Simulation summary

r2SCAN run on Sr₂FeReO₆ (#87) (remark: doubtful) finished: net magnetic moment μ = 0.30 Bohr magnetons per atom; vs observed: saturation moment per atom 0.27 μB (double perovskite, 4.2 K)
r2SCAN+SOC run on ordered Ta₀.₅Nb₀.₅Mo (#35), (100)-oriented surface, thickness t = 9.5 Å (remark: doubtful: it includes the strain energy of another functional's geometry) finished: surface energy per unit area = 3.24 J m⁻²
r2SCAN run on ScCuSe₂ (#10), Sb substituting for Se (next to 2 Cu and 3 Sc), 1-in-16 replacement (remark: doubtful: it includes the strain energy of another functional's geometry) finished: energy of substitution = 2.67 eV
HSE06 run on MnFe₈ (#139), (100)-oriented surface, thickness t = 8.4 Å finished: calculated band gap Eg = 0.00 eV